Within transition-state theory on rev-vdW-DF2//r2SCAN+rVV10, the reaction O-H* + Mo(MeCp)(CO)2(NO) → O-Mo(CO)2(NO)* + MeCpH (Mo(MeCp)(CO)2(NO) = dicarbonyl(methylcyclopentadienyl)(nitrosyl)molybdenum) on methylated a-SiO2 representing SiOCH, with surface densities of 2.8 nm⁻² for Si-CH3 and 1.4 nm⁻² for OH (10 Pa gas pressure, 1.45 nm² cell) (remark: this method missed its lab check on sticking probabilities; one patch of a glass that a learned potential made; the slab may have a lower form) is found to have a log10 of the net rate per site in s⁻¹, ignoring competing reactions (150 °C) of -9.0, a log10 of the net rate per site in s⁻¹, ignoring competing reactions (250 °C) of -7.6, a log10 of the net rate per site in s⁻¹, ignoring competing reactions (350 °C) of -6.7 and a log10 of the net rate per site in s⁻¹, ignoring competing reactions (450 °C) of -6.0.